Calculated properties

bare anatase TiO2(101), reaction Ti(OiPr)4 → Ti(OiPr)3* + OiPr* (dissociative adsorption), 1.16 nm² cell
functional: r2SCAN+rVV10
newly formed Ti-O bond length in the product (shorter of two): 1.77 Å
final-state Ti–O bond length (longer of the two bonds formed): 1.85 Å